1. Sn-for-Al substitution at the Σ5 (310)[001] symmetric tilt grain boundary in RuAl of CsCl type, segregation site: most open Al, boundary area per solute atom = 0.84 nm²: r²SCAN (remark: not checked against measurements) segregation energy relative to a substitutional site in bulk RuAl (negative = favorable segregation) 0.05 eV